First-principles data

intermediate 2 of the aqueous Si(OH)F2-NHSiH3 + H2PO4⁻ reaction (silicon nitride cluster model, Si–N cleavage), 3 further explicit waters, etchant at 1 mol/L, associative path; at this point: adduct by ωB97M-V/SMD//B3LYP-D4 -> Wiberg bond order between the central Si and the leaving N 0.43, IAO net charge q(Si) of the central atom 1.95 e, IAO partial charge of the leaving nitrogen atom -0.95 e
IM2 in H2O-driven scission of the Si–N bond of the silicon nitride model cluster SiF3–N(SiH3)2 in water, no further explicit waters, etchant at 1 mol/L, associative path; at this point: adduct by ωB97M-V/SMD//B3LYP-D4 -> Wiberg bond order between the central Si and the leaving N 0.41, IAO net charge q(Si) of the central atom 2.01 e, IAO partial charge of the leaving nitrogen atom -1.10 e, WBI(Si–O, new bond) 0.73
first transition state in the aqueous cleavage of the Si-N bond of SiCl(OH)2-NHSiH3 (a cluster model of nitride with leftover Cl) by F⁻ with NH4⁺, 3 further explicit waters, etchant at 1 mol/L, its parts already together, associative path; at this point: Si-F forms by ωB97M-V/SMD//B3LYP-D4 -> Wiberg bond order between the central Si and the leaving N 0.79, IAO net charge q(Si) of the central atom 1.72 e, IAO partial charge of the leaving nitrogen atom -1.19 e, Wiberg index of the developing Si···F bond 0.13
the fifth transition state in the aqueous cleavage of the Si-N bond of Si(NH2)F2-N(SiH3)2 (a cluster model of silicon nitride) by HF2⁻ with NH4⁺, 3 further explicit waters, etchant at 1 mol/L, its parts already together, associative path; at this point: Si-N breaks by ωB97M-V/SMD//B3LYP-D4 -> Wiberg bond order between the central Si and the leaving N 0.06, IAO net charge q(Si) of the central atom 2.04 e, IAO partial charge of the leaving nitrogen atom -1.18 e
the fourth transition state in the aqueous cleavage of the Si-N bond of Si(NH2)2(OH)-NHSiH3 (a cluster model of silicon nitride) by water, 6 further explicit waters, in pure water, associative path; at this point: H transfer by ωB97M-V/SMD//B3LYP-D4 -> Wiberg bond order between the central Si and the leaving N 0.53, IAO net charge q(Si) of the central atom 1.76 e, IAO partial charge of the leaving nitrogen atom -1.04 e
second intermediate in the aqueous cleavage of the Si-N bond of Si(OH)3-N(SiH3)2 (a cluster model of silicon nitride) by H2O2 (keeping its O-O bond), 3 further explicit waters, etchant at 1 mol/L, associative path; at this point: adduct by ωB97M-V/SMD//B3LYP-D4 -> Wiberg bond order between the central Si and the leaving N 0.37, IAO net charge q(Si) of the central atom 1.84 e, IAO partial charge of the leaving nitrogen atom -1.10 e
the first intermediate in the aqueous cleavage of the Si-N bond of Si(NH2)3-NH2 (a cluster model of silicon nitride) by water, 4 further explicit waters, in pure water, associative path; at this point: adduct by ωB97M-V/SMD//B3LYP-D4 -> Wiberg bond order between the central Si and the leaving N 0.74, IAO net charge q(Si) of the central atom 1.73 e, IAO partial charge of the leaving nitrogen atom -1.00 e, WBI(Si–O, new bond) 0.59
transition state 3 for aqueous-phase rupture of the Si–N bond by HF2⁻ in a Si(NHSiH3)(OH)2-NHSiH3 cluster representing silicon nitride, 3 further explicit waters, etchant at 1 mol/L, associative path; at this point: Si-N breaks by ωB97M-V/SMD//B3LYP-D4 -> Wiberg bond order between the central Si and the leaving N 0.17, IAO net charge q(Si) of the central atom 1.89 e, IAO partial charge of the leaving nitrogen atom -0.99 e
second activated complex formed when an aqueous HF2⁻ ion cleaves the silicon–nitrogen bond of the SiBN model compound SiF3-NHBH2, 3 further explicit waters, etchant at 1 mol/L, associative path; at this point: H transfer by ωB97M-V/SMD//B3LYP-D4 -> Wiberg bond order between the central Si and the leaving N 0.51, IAO net charge q(Si) of the central atom 2.05 e, IAO partial charge of the leaving nitrogen atom -0.93 e
the fourth intermediate in the aqueous cleavage of the Si-N bond of Si(OSiH3)(NH2)2-NHSiH3 (a cluster model of silicon oxynitride) by two HF, 3 further explicit waters, etchant at 1 mol/L, its parts already together, associative path; at this point: adduct by ωB97M-V/SMD//B3LYP-D4 -> Wiberg bond order between the central Si and the leaving N 0.66, IAO net charge q(Si) of the central atom 1.79 e, IAO partial charge of the leaving nitrogen atom -1.20 e, WBI(Si–F, new bond) 0.46
second transition state of the Si-N bond-breaking wet-etch reaction of SiF3-N(SiH3)2 (SiN_x cluster model) with aqueous OH⁻, 1 further explicit water, etchant at 1 mol/L, associative path; at this point: Si-N breaks and 2 H transfers by ωB97M-V/SMD//B3LYP-D4 -> Wiberg bond order between the central Si and the leaving N 0.43, IAO net charge q(Si) of the central atom 1.98 e, IAO partial charge of the leaving nitrogen atom -1.17 e
the second intermediate in the aqueous cleavage of the Si-N bond of Si(NH2)(OH)2-NHSiH3 (a cluster model of silicon nitride) by H2F3⁻, 3 further explicit waters, etchant at 1 mol/L, associative path; at this point: adduct by ωB97M-V/SMD//B3LYP-D4 -> Wiberg bond order between the central Si and the leaving N 0.47, IAO net charge q(Si) of the central atom 1.88 e, IAO partial charge of the leaving nitrogen atom -0.96 e, WBI(Si–F, new bond) 0.56